CsRbTl2Te2 (P-3m1, #164) by r2SCAN+rVV10 → average Bader volume of Cs 39.1 Å^3, average Bader volume of Rb 26.6 Å^3, average Bader volume of Tl 34.4 Å^3, average Bader volume of Te 49.2 Å^3
TlCuInF6 (Imma) by r2SCAN+U → EFG tensor eigenvalue V_zz for Tl -6.51 ×10²¹ V/m², EFG asymmetry (Tl) 0.64, EFG tensor eigenvalue V_zz for Cu 28.9 ×10²¹ V/m², EFG asymmetry (Cu) 0.08, magnitude of the Cu quadrupole coupling constant 154 MHz, highest Cu NQR frequency 76.8 MHz
ScNbAl4 (F-43m) by r2SCAN meta-GGA → C_abs/V of a small sphere in water (400–700 nm) 10 μm²/μm³, C_abs/V of a small sphere in water (700–1350 nm) 2.8 μm²/μm³
CaCo2F6 (P-31m, #162) by r2SCAN+U → bulk/shear modulus ratio 2.69, longitudinal sound velocity v_L 5.70 km/s, transverse speed of sound 2.84 km/s, average sound velocity 3.19 km/s, Debye temperature (Θ_D) 403 K, lower limit of lattice thermal conductivity 1.1 W m⁻¹ K⁻¹
Fr2NaPmCl6 (Fm-3m, #225) by HSE06 hybrid DFT (remark: 4f levels left out) → calculated minimum direct band gap 6.36 eV, calculated E_g (with SOC) 6.29 eV, calculated minimum direct band gap with spin-orbit coupling 6.29 eV
Na5NpO4 (C2/m, #12) by r2SCAN meta-GGA → minimum Np–O interatomic distance 2.17 angstrom, minimum Na–O interatomic distance 2.31 angstrom
Nb4MoMn5 (P4/mmm) by r2SCAN meta-GGA → N(E_F) 0.55 per eV per atom
Mg5WRh6 (Immm, #71) by r2SCAN meta-GGA → real dielectric function ε_1(633 nm) 3.0, imaginary part of the dielectric constant at a wavelength of 633 nm 24
La2YScO (P4/mmm, #123) by r2SCAN+rVV10 → ε″ (interband, 0.5 eV) 57, ε″ (interband, 0.75 eV) 45, ε″ (interband, 1 eV) 37, ε″ (interband, 1.25 eV) 28, ε″ (interband, 1.5 eV) 23, ε″ (interband, 2 eV) 17
Ba2ScInTe5 (Cmc2_1, #36) by r2SCAN+rVV10 → electron effective mass along [100] 0.20 mₑ, c-axis electron effective mass 0.39 mₑ, electron effective mass along b 6.4 mₑ
MnRh5Zn2 (I4/mmm, #139) by r2SCAN meta-GGA → mean atomic volume 14 Å^3/atom
SrMoO3(HAsO4)·H2O (C2/c) by HSE06 hybrid DFT → calculated energy gap 4.8 eV
LaScNi4Ga2 (P-6m2) by r2SCAN meta-GGA (remark: metallic, and in good metals electrons carry most of the heat) → bulk/shear modulus ratio 2.85, longitudinal sound velocity v_L 4.58 km/s, transverse speed of sound 2.24 km/s, average sound velocity 2.52 km/s, Debye temperature (Θ_D) 296 K, lower limit of lattice thermal conductivity 0.79 W m⁻¹ K⁻¹
Sc2ZnGe2 (P4/mbm, #127) by r2SCAN meta-GGA → unscreened free-carrier plasma energy ħω_p 3.12 eV, smallest eigenvalue of the unscreened plasma frequency tensor 3.06 eV, lowest plasmon excitation energy 15.91 eV, solar energy absorption of an opaque layer 49 %, daylight transmittance of a 10 nm film 22 %, hyperbolic spectral bandwidth Δ(ħω) 0.00 eV
SmMgPt (P-62m) by r2SCAN meta-GGA → C11 112 GPa, C12 71.3 GPa, C13 75.3 GPa, C33 114 GPa, C44 29.4 GPa
Sr2CaIrO6 (I4/m, #87) by r2SCAN meta-GGA → net spin moment 0.0 μ_B/atom